Calculated properties

[PBEsol] Cs2KNaOI2 in Immm, #71: isotropic shear modulus μ (Hill approximation) = 4.48 GPa, Young's modulus (Voigt–Reuss–Hill average) = 12.10 GPa, highest Γ-point phonon frequency of the simulation cell = 268.3 cm⁻¹, ν (Hill average) = 0.352, longitudinal sound speed in the polycrystalline material = 2.250 km s⁻¹, transverse elastic wave velocity in the polycrystal = 1.075 km s⁻¹
[r²SCAN] Ta2V2AlSn in C2/m, #12: D(E) averaged from about 0.4 eV below to about 0.4 eV above EF = 0.735 states/eV per atom, highest Γ-point phonon frequency of the simulation cell = 486.0 cm⁻¹, ΔE_mix vs. Imma TaVSn and Imma TaVAl = -18.14 meV atom⁻¹
[LDA] SnGe3S2Se2 in R3m, #160: cell volume per atom = 21.2 Å³ per atom
[PBEsol] MoPt in Amm2, #38 (remark: without LO-TO splitting): highest-frequency Γ mode without LO–TO splitting = 228 cm⁻¹
[PBEsol] MgLaSn in P4/nmm, #129: second-order elastic constant C33 = 78.21 GPa, second-order elastic constant C44 = 23.92 GPa, direction-averaged Drude plasma frequency = 2.632 eV, ab-plane unscreened plasma frequency = 2.828 eV, intraband plasma frequency ωp (E ∥ c) = 2.190 eV, (ρλ)_avg over directions = 24.00 10⁻¹⁶ Ω m²
[SCAN] LaScNiCu in Amm2, #38 (remark: doubtful: it includes the strain energy of another functional's geometry): formation energy per atom = -0.29 eV atom⁻¹
[PBEsol] MgAl5 in P1, #1: cell volume per atom = 17.2 Å³ per atom
[LDA] Ba2AuAs in Fm-3m, #225: cell volume per atom = 29.3 Å³ per atom